{"compound": "amorphous Si3N4 with 4.3 NH2 and 4.3 NH per nm², carrying the product of N-H* + Ru(EtCp)2 → N-Ru(EtCp)* + EtCpH", "system": "H2 adsorbed, simulation cell cross-section 1.16 nm²", "method": "transition-state theory on optB88-vdW//r2SCAN+rVV10", "remark": "not checked against measurements; one patch of a glass that a learned potential made; the precursor's own reaction is doubtful; the slab has a lower form", "Arrhenius activation energy of molecular desorption (250 °C) [eV]": 0.02, "log10 of the rate constant of molecular desorption in s⁻¹ (150 °C)": 12.6, "log10 of the rate constant of molecular desorption in s⁻¹ (250 °C)": 12.6, "log10 of the rate constant of molecular desorption in s⁻¹ (350 °C)": 12.7, "log10 of the rate constant of molecular desorption in s⁻¹ (450 °C)": 12.7}
{"compound": "methylated amorphous SiO₂ with 2.8 Si-CH₃/nm² and 1.4 OH/nm² (model of SiOCH)", "system": "RuO4 adsorbed on a full inhibitor layer of HCOOH (bound by HCOOH + OH* → CHO2* + H2O; 1.4 per nm²), simulation cell cross-section 1.45 nm²", "method": "transition-state theory on ωB97M-V//r2SCAN+rVV10", "remark": "not checked against measurements; one patch of a glass that a learned potential made; the slab may have a lower form; with estimated vibrations", "Arrhenius activation energy of molecular desorption (250 °C) [eV]": 0.43, "log10 of the rate constant of molecular desorption in s⁻¹ (150 °C)": 10.3, "log10 of the rate constant of molecular desorption in s⁻¹ (250 °C)": 11.3, "log10 of the rate constant of molecular desorption in s⁻¹ (350 °C)": 11.9}